r2SCAN+rVV10 gives the Co monomer on Ta(110) with a quarter of the first-layer atoms replaced by Au (remark: the added element's arrangement is assumed) a distance to the nearest Ta atom (at its lowest site) of 2.40 Å, a height above the clean surface's outermost atom (at its lowest site) of 1.49 Å, a Bader charge (at its lowest site) of -0.36 e and a magnitude of its Hirshfeld spin moment (at its lowest site) of 1.76 μB.